Formula & Space group & Method & Density of electronic states g(E) within roughly 0.4 eV on either side of the Fermi level [states/eV per atom] & G$_{Hill}$ [GPa] & Young's modulus E in the Hill approximation [GPa] & Elastic constant C$_{11}$ [GPa] & Elastic constant C$_{12}$ [GPa] & Elastic constant C$_{13}$ [GPa] \\
\hline
Al$_{4}$Pt$_{2}$W & R$\bar{3}$m & DFT (r2SCAN) & 0.577 & 73.18 & 192.5 & 273.3 & 128.2 & 116.6 \\